Calculated properties

| Crystal | System | Functional | Remark | Shortest O–Ga bond [Å] | Maximum O–Ga bond length [Å] | Length of the O-Si bond to the adsorbed species [Å] |
|---|---|---|---|---|---|---|
| bare (010) β-Ga$_2$O$_3$ | surface O atom (bonded to 2 Ga, and to Si of the adsorbate; level with the adsorbate-free surface's top heavy atom) beside reacted SiH4 (split into SiH3 (on O) and H (on Ga)), θ = 0.73 nm⁻² | r2SCAN+rVV10 | the surface is metastable, as it has a lower form; other products may be lower | 1.96 | 1.99 | 1.67 |